formula & space group & functional & remark & total magnetic moment per atom [Bohr magnetons per atom] \\
\hline
Bi$_7$FeGa$_{16}$S$_{32}$ & I4 & r²SCANh & the magnetic order is undecided & 0.09 \\
Ni$_2$Mn$_3$O$_8$ & C2/m & r²SCAN+U+rVV10 & - & 0.38 \\
RbLiS$_2$O$_7$ & P$\bar{1}$ & DFT (r2SCAN) & - & 0.00 \\
Zn26AlS27 & F-43m & r²SCANh & - & 0.00 \\
Ca$_2$Au$_6$Ge$_3$ & P$\bar{6}$2m & DFT (r2SCAN) & - & 0.00 \\
diantimony triselenide & R$\bar{3}$m & HSE06+D3 & - & 0.00 \\
BeZnGe$_2$As$_4$ & I$\bar{4}$2m & hybrid DFT (HSE06) & - & 0.00 \\
CaYCu4Si4 & P4/mmm & DFT (r2SCAN) & - & 0.00 \\